Simulation summary

According to DFT (PBEsol), TiPtSiGe in P21 (2 + 2 superlattice) has a Ge–neighbour distance averaged over the 8 closest atoms of 2.637 Å and a Si–neighbour distance averaged over the 8 closest atoms of 2.589 Å.